Calculated properties

PET-OMAD-S+D3(BJ) (machine-learned potential) predicts that AlGa2NP2 (space group I-4m2, No. 119) (+3% uniaxial strain along [001], other dimensions held) has an energy relative to the unstrained structure of 6.777 meV atom⁻¹ and a uniaxial stress (+ tensile, − compressive) of 4.388 GPa.

DFT-PBEsol gives GeIrLiZr (space group F-43m, No. 216) an elastic stiffness constant C44 of 103.8 GPa, a Poisson's ratio νH in the Hill approximation of 0.301, a vL (polycrystal) of 5.093 km/s, a S-wave velocity of the polycrystalline material of 2.716 km/s and a Debye characteristic temperature from elastic data of 366.4 K.